LiBr(100) (Fm-3m) grown on CuAlSe2(110) (I-42d), lattice match 2 by r²SCAN+rVV10 => work per unit area to separate the interface into two free surfaces 0.312 J/m2, shortest interfacial contact distance 2.55 angstrom, interface dipole -1.12 eV